Computed values

## O_i in a-InGaZnO4 (quench rate 3 K/ps), at a site where it rests at charge 0 as a peroxide ion, with O bonded to Zn at 2.08 Å, Ga at 2.20 Å, Zn at 2.21 Å, and O bonded to Ga at 1.93 Å, In at 2.20 Å
DD-PBE0 results
remark: a learned potential made the glass; not checked against measurements, and a related check on crystals missed; a single hole may be bound too weakly; one site in one model
trap depth Ec − Et (0/-1): 1.13 eV
trap depth Ec − Et (-1/-2): 1.07 eV
trap level Et − Ev (0/-1): 2.30 eV
trap level Et − Ev (-1/-2): 2.36 eV